Computed values

DFT-r2SCAN gives the (111) surface of W2NiRu (space group P4/mmm) (no spin) an E_surf of 2.94 J/m². r²SCAN+U gives the vanadium dioxide fluoride(0001) surface (space group P3121) an E_surf of 0.49 J/m². DFT-r2SCAN gives the BiAlPd2(001) surface (space group P4/nmm) an E_surf of 0.32 J/m². DFT-r2SCAN predicts that the KB3SeO7(100) surface (space group P21/c) (remark: perhaps lowered by a distortion) has an E_surf of 0.41 J/m².